First-principles data

| compound | symmetry | case | functional | remark | result | observed |
|---|---|---|---|---|---|---|
| In3P2As | P3m1 | (11-20)-oriented surface, 6.3 Å thick film | PBEsol | - | calculated band gap 0.5 eV | - |
| Fe-Co compound Fe3Co2 | - | (0001) film, thickness ≈ 8 Å, indexed as {111} in the underlying cubic cell, Pt substituted for the outermost Co | PBE | - | work function 4.8 eV | - |
| Si2N2O | - | (110) film, approximately 9 Å thick | PBE | - | electron affinity 3.0 eV | - |
| β-Ga2O3 | C2/m | - | SevenNet-l3i5 (machine-learned potential) | - | formation energy -1.8 eV per atom | formation enthalpy -1089.1 kJ/mol, or -2.2576 eV/atom (monoclinic, 298 K) |
| silver copper bromide AgCuBr2 | R3m | Mn_Ag center, 1 in every 7 substituted | PBE | doubtful: the moment doesn't fit the electron count, so bands are partly filled on this k-mesh | net spin moment of the cell 4.868 μB; largest spin moment on one atom 4.166 μB | - |
| LaPt2GeSi | P4/nmm | Ir substituting for Pt (4-fold site), 12.5% Ir | PBE | - | lattice constant a 4.312 Å; lattice constant c 10.21 Å; mean distance from the doped site to its 4 nearest neighbours 2.544 Å; change in volume per atom -0.778 % | - |
| WSeTe | P-6m2 | - | PBE+D3(BJ) | - | lattice constant a 3.379 Å; lattice constant c 13.25 Å | - |
| luzonite-type InGa3P4 | P-43m | - | SCAN | - | formation energy -0.4 eV per atom | - |
| Sc3InAlN5 | Imm2 | - | PBE | - | lattice constant a 3.167 Å; lattice constant b 4.522 Å; lattice constant c 15.76 Å; density 5.102 g/cm³; mean distance to the nearest neighbour 2.182 Å; shortest distance between two atoms 2.133 Å | - |
| SnPb2GeSi8 | Cm | - | PBEsol | - | mean distance from Sn to its 4 nearest neighbours 2.579 Å; mean distance from Pb to its 4 nearest neighbours 2.618 Å | - |
| CuAlSSe | Cm | at a (11-20) biaxial strain of -2.25%, indices referred to the ordered structure's axes | PBE | - | lattice constant a 6.573 Å; lattice constant b 3.936 Å; lattice constant c 6.650 Å | - |
| Ta-W compound TaW | Cmmm | (100)-oriented surface, 9.6 Å thick film | PW91 | doubtful: it includes the strain energy of another functional's geometry | surface energy 3.4 J/m² | - |
| stishovite (SiO2) | P42/mnm | (001) surface, 9.4 Å film | LDA | - | electron affinity 4.4 eV | SiO2 (amorphous): electron affinity 0.9 eV (300 K, approximate) |
| Ti2InN MAX phase | - | V_N^{×} center, 32 atoms per supercell, pure elements as reference | r2SCAN | - | formation energy 4.8 eV | - |
| ZnSiN2 | R3m | (11-20)-oriented surface, 9.2 Å thick film | PBEsol | - | ionization energy 5.5 eV | - |
| Ge4SnC3 | P3m1 | V_Ge^{×} center (site 4 of 4), 32-site supercell | GFN1-xTB (tight binding) | - | density of states within about 0.4 eV of the Fermi level 0.117 states/eV per atom | - |
| zirconium platinum silicide ZrPtSi2 | Pmn21 | - | PBE | - | density of states within about 0.2 eV of the Fermi level 0.276 states/eV per atom | - |
| MoGeSi | I4mm | (110) surface, 6.9 Å film | PBE | doubtful: it includes the strain energy of another functional's geometry | surface energy 1.9 J/m² | - |
| SrAgAs | P63/mmc | Cd substituting for Ag, 1 in 8 | r2SCAN | - | lattice constant a 4.566 Å; lattice constant c 8.375 Å; mean distance from the doped site to its 3 nearest neighbours 2.663 Å; change in volume per atom 1.151 % | - |
| B1 LiCl | - | (110)-oriented surface, 7.2 Å thick film | r2SCAN | - | electron affinity 1.2 eV | - |
| hafnium oxide HfO2 | P42/nmc | (100)-oriented surface, 8.9 Å thick film | PBEsol | - | surface energy 1.6 J/m² | - |
| Ge3Si3N8 | P-6 | C_N center (next to 1 Ge and 2 Si), 6.25% C doping | RPBE+D3 | - | net spin moment of the cell 1 μB; largest spin moment on one atom 0.237 μB | - |
| zinc indium selenide ZnIn2Se4 | I-4 | - | r2SCAN | - | elastic constant C44 26.19 GPa; Poisson's ratio (Hill average) 0.268; longitudinal speed of sound in a polycrystal 3.397 km/s; transverse speed of sound in a polycrystal 1.912 km/s; elastic Debye temperature 210.0 K | - |
| Pb4O2SeTe | P2/m | - | PBE | - | mean distance from O to its 6 nearest neighbours 2.717 Å | - |
| hexagonal close-packed Zn | - | (0001)-oriented surface, 20.9 Å thick film | revPBE | doubtful: it includes the strain energy of another functional's geometry | surface energy 0.0 J/m² | surface energy 0.4 J/m² (single crystal, (0001) face, 298 K, approximate value, cleavage) |
| HfSeTe | P3m1 | Bi substituting for Se, 1 in 9 | PBE+D3(BJ) | - | lattice constant a 3.794 Å; lattice constant c 6.421 Å; mean distance from the doped site to its 3 nearest neighbours 2.930 Å; change in volume per atom 0.749 % | - |
| TiNbCN | C2/m | - | PBEsol | - | elastic Debye temperature 816.3 K | - |
| In3Ga2As5 | Cm | neutral In-on-As antisite (site 5 of 5), 30-atom cell, from the pure elements | PBEsol | - | formation energy 1.8 eV | - |
| Ga4SeS3 | P3m1 | - | HSE06 | - | calculated widest gap near the Fermi level 2.194 eV; calculated gap between filled and empty levels 2.194 eV | - |
| lithium scandium sulfide LiScS2 | R-3m | Cl_S center, 1 in every 14 substituted | PBE | - | substitution energy 0.1 eV | - |
| Hf4CN3 | C2/m | (010)-oriented surface, 6.4 Å thick film | PBEsol | - | density of states within about 0.2 eV of the Fermi level 0.486 states/eV per atom | - |
| HfZrSe2Te2 | P3m1 | Bi substituting for Te (next to 3 Zr), 25% Bi | LDA | - | density of states within about 0.4 eV of the Fermi level 0.320 states/eV per atom | - |